DFT results

GaCrVO6 (#102); r²SCAN+U; energy of formation -2.11 eV/atom
Ce4O4I3Br (#99); r²SCAN+rVV10; energy of formation -3.05 eV/atom